Calculated properties

| Crystal | Space group | Theory | Remark | Result |
|---|---|---|---|---|
| CuZn<sub>2</sub>Pd<sub>5</sub> | I4/mmm, no. 139 | HSE12 | doubtful | density of states N(E) averaged over approximately E<sub>F</sub> ± 0.2 eV 0.189 states/eV per atom |
| SnInAu<sub>2</sub> | I-4m2, no. 119 | WC | - | density of states N(E) averaged over approximately E<sub>F</sub> ± 0.2 eV 0.349 states/eV per atom; ⟨v<sub>F</sub>⟩ 10.12 10⁵ m/s |
| Au<sub>5</sub>Ge | C2/m, no. 12 | LDA (VWN) | - | density of states N(E) averaged over approximately E<sub>F</sub> ± 0.2 eV 0.336 states/eV per atom |
| Ru<sub>3</sub>CuNi<sub>2</sub>Pt<sub>2</sub> | Fmmm, no. 69 | PBEsol | - | density of states N(E) averaged over approximately E<sub>F</sub> ± 0.2 eV 1.534 states/eV per atom |
| Ga2Al | P4/mmm | SCAN | doubtful | density of states N(E) averaged over approximately E<sub>F</sub> ± 0.2 eV 0.391 states/eV per atom |
| LaAu5 | F-43m | vdW-DF3-opt1 | - | density of states N(E) averaged over approximately E<sub>F</sub> ± 0.2 eV 0.506 states/eV per atom |
| AuPd<sub>4</sub>Sc | F-43m, no. 216 | TASK | - | density of states N(E) averaged over approximately E<sub>F</sub> ± 0.2 eV 0.524 states/eV per atom |
| Ti<sub>6</sub>BSb<sub>2</sub> | P-62m, no. 189 | rev-vdW-DF2 | - | density of states N(E) averaged over approximately E<sub>F</sub> ± 0.2 eV 0.489 states/eV per atom |